Computed values

crystal, symmetry, system, functional, remark, defect formation enthalpy ΔHf [eV]
SnPb2Ge3, I-4m2, "neutral Pb vacancy, 30-atom cell, from the pure elements", PBEsol, -, 1.43
GeSb₄Te₄, P3̄m1, "neutral Sb-on-Ge antisite defect (Sb_Ge), 36-atom cell, from the pure elements", PBE, doubtful, 0.44
TaSiC2, R3m, "neutral Ta vacancy, 28-atom cell, from the pure elements", PBEsol, -, 3.78
SbSeI (antimony selenide iodide), Pnma, "neutral Se-on-I antisite defect (Se_I), 24-atom cell, from the pure elements", r2SCAN+rVV10, doubtful: it includes the strain energy of another functional's geometry, 1.58
stishovite (SiO2), P42/mnm, "neutral Si vacancy, 24-atom cell, O-rich", MACE-MPA-0 (machine-learned potential), -, 5.13
Ti₂CoNiSi₂, Pmn2₁, "neutral vacancy on the Si sublattice (V_Si) (next to 1 Co, 3 Ni and 5 Ti), 24-atom cell, from the pure elements", PBE, -, 3.50
In₂GaP₂As, P3m1, "neutral vacancy on the P sublattice (V_P) (next to 3 Ga and 1 In), 24-atom cell, from the pure elements", r2SCAN, -, 2.86
InAl₃O₆, R3, "neutral In-on-Al antisite defect (In_Al) (site 2 of 3), 40-atom cell, from the pure elements", PBEsol, doubtful, 4.13
TaNb3Se8, P3m1, "neutral Ta interstitial, 36-atom cell, from the pure elements", optB88-vdW, doubtful: it includes the strain energy of another functional's geometry, -0.26
Zn₂SSe, R3m, "neutral vacancy on the Zn sublattice (V_Zn) (next to 3 S and 1 Se), 28-atom cell, from the pure elements", MACE-MPA-0+D3(BJ) (machine-learned potential), -, 3.11
InGa₃B₂P₆, P3m1, "neutral vacancy on the P sublattice (V_P) (site 5 of 6), 36-atom cell, from the pure elements", LDA, doubtful: it includes the strain energy of another functional's geometry, 3.07
Zn₄TeSe₃, P4̄3m, "neutral Se-on-Te antisite defect (Se_Te), 32-atom cell, from the pure elements", PET-OMat-S (machine-learned potential), -, -0.57
SiGe, P3m1, "neutral vacancy on the Si sublattice (V_Si) (next to 4 Si), 32-atom cell, Ge-rich", MACE-MPA-0 (machine-learned potential), -, 2.87
C14 CaMg₂, -, "neutral vacancy on the Mg sublattice (V_Mg) (12-fold site), 36-atom cell, Mg-rich", WC, doubtful: it includes the strain energy of another functional's geometry, 1.15
GeSi3O8, C2, "neutral Li interstitial, 24-atom cell, from the pure elements", LAK, doubtful: it includes the strain energy of another functional's geometry, 0.11
Ba2TiNbO6, P4/mmm, "neutral Ti interstitial, 30-atom cell, from the pure elements", PET-MAD-S 1.6 (machine-learned potential), -, 4.69
La₂SbBi, R3̄m, "neutral vacancy on the Sb sublattice (V_Sb), 28-atom cell, from the pure elements", MACE-MPA-0 (machine-learned potential), -, 2.85
LaPt2Si, R-3m, "neutral La vacancy, 32-atom cell, from the pure elements", PBE, doubtful: it includes the strain energy of another functional's geometry, 4.39
argutite (germanium oxide), -, "neutral H interstitial (Hᵢ), 24-atom cell, O-rich", LDA, -, 1.53
InGa₂Al₃N₆, Cm, "neutral vacancy on the Al sublattice (V_Al) (site 3 of 3), 36-atom cell, from the pure elements", PBEsol, -, 9.41
Cu₂Zn, I4/mmm, "neutral N interstitial (Nᵢ), 27-atom cell, from the pure elements", LDA, doubtful: it includes the strain energy of another functional's geometry, 0.91
WMoSi4, P21/m, "neutral W vacancy, 24-atom cell, from the pure elements", LDA, doubtful: it includes the strain energy of another functional's geometry, 3.50
Ge2BiSbTe5, P1, "neutral Bi interstitial, 36-atom cell, from the pure elements", r2SCAN+SOC, doubtful: it includes the strain energy of another functional's geometry, 0.60
Hf2SSe2Te, P3m1, "neutral Se vacancy (site 1 of 2), 24-atom cell, from the pure elements", PBE+D3(BJ), -, 3.90
SnCuO₂, P4mm, "neutral Sn-on-Cu antisite defect (Sn_Cu), 32-atom cell, from the pure elements", PET-OMAD-S (machine-learned potential), doubtful: it includes the strain energy of another functional's geometry, -1.75
Mo₃ReTe₈, Pmm2, "neutral vacancy on the Te sublattice (V_Te) (site 4 of 4), 24-atom cell, from the pure elements", PET-OMat-S (machine-learned potential), doubtful: it includes the strain energy of another functional's geometry, 2.66
Ga₂AlAs₃, Imm2, "neutral Ga-on-Al antisite defect (Ga_Al), 30-atom cell, from the pure elements", PBEsol, -, 0.23
rock-salt thallous chloride, Fm3̄m, "neutral Cu interstitial (Cuᵢ), 32-atom cell, Tl-rich", r2SCAN, doubtful, 2.01
GeSb₂Se₂Te₂, R3m, "neutral H interstitial (Hᵢ), 28-atom cell, from the pure elements", vdW-DF-cx, doubtful: it includes the strain energy of another functional's geometry, 0.66
Mn₂CoAl, F4̄3m, "neutral Al-on-Co antisite defect (Al_Co), 32-atom cell, from the pure elements", r2SCAN, doubtful, 0.83
GeSi₅N₈, I4̄, "neutral vacancy on the N sublattice (V_N) (next to 3 Si), 28-atom cell, from the pure elements", SevenNet-0 (machine-learned potential), -, 5.03
HfZrCN, P4/mmm, "neutral H interstitial (Hᵢ), 32-atom cell, from the pure elements", PET-MAD-S 1.6 (machine-learned potential), -, 1.29